crystal & symmetry & method & r2SCAN gap with the coupling [eV] \\
\hline
Cs$_{2}$K$_{3}$CuSb$_{2}$ & R-3m, no. 166 & r2SCAN+SOC & 1.44 \\
C7H7ClCuNO & P21/c & r2SCAN+SOC & 1.12 \\
K$_{4}$Be$_{3}$O$_{5}$ & C2/c, no. 15 & r2SCAN+SOC & 3.92 \\
BaHgGa$_{2}$Cl$_{8}$ & R-3, no. 148 & r2SCAN+SOC & 2.95 \\
strontium aluminum niobate (Sr$_{2}$AlNbO$_{6}$) & Fm-3m, no. 225 & r2SCAN+SOC & 3.46 \\
Ag$_{2}$SiS$_{3}$ & C2/c, no. 15 & r2SCAN+SOC & 1.41 \\
C32H34 & P-1 & r2SCAN+SOC & 4.11 \\
tantalum oxyphosphate (TaO(PO$_{4}$)) & Cc, no. 9 & r2SCAN+SOC & 4.15 \\